DFT results

Al₂Si₂Sr₃ in Immm, orthorhombic, (001) surface plane, Sr termination above Si by r²SCAN -> outer atoms move out from slab middle (Sr) -0.01 Å
CaCuN in P4₂/mmc, tetragonal, Co at the Cu position, at the defect's most favorable μ limit by r²SCAN with HSE06 band edges (remark: further charges may be stable) -> formation energy with Fermi level at valence band top (charge +2) -0.05 eV, formation energy with Fermi level at valence band top (charge +1) -0.50 eV, formation energy with Fermi level at valence band top (charge 0) 0.05 eV, formation energy with Fermi level at valence band top (charge -1) 2.11 eV